Computed values

## ordered Hf<sub>0.75</sub>Zr<sub>0.25</sub>O<sub>2</sub> (Amm2), neutral Zr on the Hf site (site 2 of 2), 24-atom cell, from the pure elements
MACE-MPA-0+D3(BJ) (machine-learned potential) results
E<sub>f</sub>: 0.64 eV

## RuAl<sub>2</sub> (I4/mmm), neutral Al on the Ru site, 27-atom cell, Al-rich
r2SCAN results
E<sub>f</sub>: 0.66 eV

## ScCuOTe (Pmm2), neutral Sc vacancy, 32-atom cell, from the pure elements
PET-OMat-S (machine-learned potential) results
E<sub>f</sub>: 5.17 eV

## Al<sub>2</sub>S<sub>3</sub> (R-3c), neutral S on the Al site, 30-atom cell, S-rich
revPBE results
remark: doubtful: it includes the strain energy of another functional's geometry
E<sub>f</sub>: 2.94 eV

## Nb<sub>2</sub>MoSi<sub>6</sub> (C222), neutral Nb vacancy, 36-atom cell, from the pure elements
PET-MAD-S 1.6 (machine-learned potential) results
E<sub>f</sub>: 3.88 eV

## 4H-SiC (P6<sub>3</sub>mc), neutral C self-interstitial, 32-atom cell, C-rich
PBE results
E<sub>f</sub>: 6.64 eV

## InGaSeTe (R3m), neutral Te on the In site, under +1% of biaxial strain in the (0001) plane (on the ordered crystal's own axes), 28-atom cell, from the pure elements
MACE-MPA-0+D3(BJ) (machine-learned potential) results
E<sub>f</sub>: 1.79 eV

## ordered CdSe<sub>0.5</sub>Te<sub>0.5</sub> (P-4m2), neutral Te on the Se site, 32-atom cell, from the pure elements
LDA results
remark: doubtful: it includes the strain energy of another functional's geometry
E<sub>f</sub>: 0.08 eV

## Be3Cu (C2/m), neutral Cu vacancy, 24-atom cell, Cu-rich
revPBE results
remark: doubtful: it includes the strain energy of another functional's geometry
E<sub>f</sub>: 0.95 eV

## HfZrO4 (Cmmm), neutral O vacancy (next to 1 Hf and 2 Zr), 24-atom cell, from the pure elements
RPBE results
remark: doubtful: it includes the strain energy of another functional's geometry
E<sub>f</sub>: 6.46 eV

## W<sub>2</sub>MoGeSi<sub>5</sub> (Cm), neutral Si vacancy (next to 3 Ge, 1 Mo, 2 Si and 4 W), 27-atom cell, from the pure elements
MACE-MPA-0 (machine-learned potential) results
E<sub>f</sub>: 1.68 eV

## IrRh<sub>4</sub>Al<sub>5</sub> (P4/m), neutral Rh vacancy, 30-atom cell, from the pure elements
r2SCAN+rVV10 results
remark: doubtful: it includes the strain energy of another functional's geometry
E<sub>f</sub>: 2.16 eV

## Zr<sub>3</sub>Ti<sub>4</sub>N<sub>7</sub> (C2/m), neutral Ti vacancy (site 2 of 2), 42-atom cell, from the pure elements
PBEsol results
E<sub>f</sub>: 3.36 eV

## InGa<sub>2</sub>As<sub>3</sub> (Cm), neutral In vacancy, under +0.8% of biaxial strain in the (10-10) plane ({211} on the underlying cubic axes), 24-atom cell, from the pure elements
MACE-MPA-0 (machine-learned potential) results
E<sub>f</sub>: 1.79 eV

## HfWN<sub>2</sub> (P3), neutral W vacancy (6-fold site), 36-atom cell, from the pure elements
PET-MAD-S 1.6 (machine-learned potential) results
E<sub>f</sub>: 1.60 eV

## Pb<sub>4</sub>C<sub>3</sub>Ge (P-4m2), neutral C vacancy (site 1 of 2), 32-atom cell, from the pure elements
PET-OMAD-S (machine-learned potential) results
E<sub>f</sub>: -2.73 eV

## WIr<sub>3</sub>O<sub>8</sub> (Immm), neutral O vacancy (site 3 of 3), 24-atom cell, from the pure elements
PBE results
E<sub>f</sub>: 3.94 eV

## TiTaNb<sub>2</sub>N<sub>4</sub> (P3m1), neutral N vacancy (next to 3 Ta and 3 Ti), under +1.5% of biaxial strain in the (0001) plane, 32-atom cell, from the pure elements
PBEsol results
E<sub>f</sub>: 3.12 eV

## ordered MoSe<sub>1.5</sub>Te<sub>0.5</sub> (P3m1), neutral Te self-interstitial, 24-atom cell, from the pure elements
PET-OMat-S+D3(BJ) (machine-learned potential) results
E<sub>f</sub>: 3.42 eV

## InSnPBr (R3m), neutral P vacancy, 28-atom cell, from the pure elements
LDA results
remark: doubtful: it includes the strain energy of another functional's geometry
E<sub>f</sub>: 0.57 eV

## MgSc4CdAl2 (R-3m), neutral Sc-on-Cd antisite, 32-atom cell, from the pure elements
r2SCAN results
E<sub>f</sub>: 1.01 eV

## WMoSe<sub>2</sub>Te<sub>2</sub> (P3m1), neutral Te on the Se site (next to 3 W), 24-atom cell, from the pure elements
rev-vdW-DF2 results
E<sub>f</sub>: 0.73 eV

## ordered In<sub>0.5</sub>Ga<sub>0.5</sub>S (P-6m2), neutral In vacancy, 32-atom cell, from the pure elements
LDA results
remark: doubtful: it includes the strain energy of another functional's geometry
E<sub>f</sub>: 2.84 eV

## Li<sub>3</sub>PS<sub>2</sub>Se<sub>2</sub> (C2), neutral Se vacancy, 32-atom cell, from the pure elements
RPBE results
remark: doubtful: it includes the strain energy of another functional's geometry
E<sub>f</sub>: 0.82 eV

## Sr2Cu2SiGe (Pmm2), neutral Ge vacancy, 24-atom cell, from the pure elements
revPBE+D3(BJ) results
remark: doubtful: it includes the strain energy of another functional's geometry
E<sub>f</sub>: 1.93 eV

## CuP<sub>2</sub> (P2<sub>1</sub>/c), neutral P vacancy (4-fold site), 24-atom cell, P-rich
PBEsol results
E<sub>f</sub>: 2.44 eV

## tetragonal CsAuCl3 perovskite (I4/mmm), neutral O interstitial, 30-atom cell, from the pure elements
PBE results
remark: doubtful: it includes the strain energy of another functional's geometry
E<sub>f</sub>: 1.27 eV

## Hf3C2N (I4/mmm), neutral Hf vacancy (next to 5 C and 1 N), 30-atom cell, from the pure elements
optB88-vdW results
remark: doubtful: it includes the strain energy of another functional's geometry
E<sub>f</sub>: 7.37 eV

## CdZn<sub>5</sub>S<sub>6</sub> (P3m1), neutral Li interstitial, 36-atom cell, from the pure elements
SevenNet-l3i5+D3(BJ) (machine-learned potential) results
E<sub>f</sub>: -0.64 eV

## Hg6SeTe5 (P3m1), neutral Se interstitial, 36-atom cell, from the pure elements
PBE+D3(BJ) results
remark: doubtful: it includes the strain energy of another functional's geometry
E<sub>f</sub>: 0.93 eV

## LiPdGa<sub>2</sub> (Fm-3m), neutral Li vacancy, 32-atom cell, from the pure elements
MACE-MPA-0 (machine-learned potential) results
E<sub>f</sub>: 0.52 eV

## Pb5S4Se (C2/m), neutral Pb vacancy (next to 4 S and 2 Se), 30-atom cell, from the pure elements
PBE results
remark: doubtful
E<sub>f</sub>: 1.96 eV